Sn2CuSr (Cmcm, #63), dilute Mn dopant
functional: DFT (r2SCAN)
remark: it replaces Cu; with a chemical potential of -0.06 eV for the replaced atom
solution enthalpy referenced to the pure solute element: 0.20 eV